| formula | space group | case | method | result |
|---|---|---|---|---|
| Ca2(Se2O5)(SeO3) | P-1 | (001) surface, ending in O over SeO | DFT (r2SCAN) | outer atoms move out from slab middle (O) -0.13 Å |
| YCu2O4 | C2/c | (110) face, terminated by half a layer of Cu, with YO beneath | DFT (r2SCAN) | outer atoms move out from slab middle (Cu) -0.23 Å |
| arsenopyrite iron sulfarsenide | - | (001) face, As-terminated, with S beneath | DFT (r2SCAN) | outer atoms move out from slab middle (As) -0.21 Å |
| lithiowodginite (LiTa3O8) | - | (010) face, terminated by 2 O, with 2 O and Ta beneath | DFT (r2SCAN) | outer atoms move out from slab middle (O) -0.03 Å |
| CuPt-ordered GaAlAs2 | - | (11-20) face, GaAlAs2-terminated, with GaAlAs2 beneath | DFT (r2SCAN) | outer atoms move out from slab middle (Ga) -0.46 Å; outer atoms move out from slab middle (As) 0.22 Å; outer atoms move out from slab middle (Al) -0.46 Å |
| YPt3B | P4mm | (100) surface, ending in half a plane of YPt over Pt2B | DFT (r2SCAN) | outer atoms move out from slab middle (Y) -0.20 Å; outer atoms move out from slab middle (Pt) -0.16 Å |
| SrMg2Sb2 | P-3m1 | (0001) face, Mg-terminated, with Sb beneath | r²SCAN+rVV10 | outer atoms move out from slab middle (Mg) -0.23 Å |
| antimonselite (antimony(III) selenide) | - | (001) face, Se-terminated, with Sb beneath | r²SCAN+rVV10 | outer atoms move out from slab middle (Se) 0.05 Å |
| BaVO3Cl | Pnma | (001) face, O-terminated, with BaO2 beneath | DFT (r2SCAN) | outer atoms move out from slab middle (O) -0.03 Å |
| LaNiSb2 | P4/nmm | (100) surface, ending in LaNiSb2 over LaNiSb2 | DFT (r2SCAN) | outer atoms move out from slab middle (La) -0.12 Å; outer atoms move out from slab middle (Ni) -0.37 Å |
| Ca4GaNbO8 | P21/c | (001) surface, ending in O over O and CaO | DFT (r2SCAN) | outer atoms move out from slab middle (O) -0.06 Å |
| monoclinic wolframite scandium niobate | - | (001) face, O-terminated, with O and ScNb beneath | DFT (r2SCAN) | outer atoms move out from slab middle (O) -0.13 Å |